Computed values

Q: What does r²SCAN give for the (110) Ti$_{3}$MnPd$_{4}$ surface [#123] (10.9 Å thick film) (remark: doubtful)?
A: The magnetization M is 0.12 μB/atom.

Task: estimate the HSEsol result for the (11-20) rubidium nickel tribromide surface [#194] (7.2 Å thick film) (remark: not the ground state).
Answer: magnetization M 0.40 μB/atom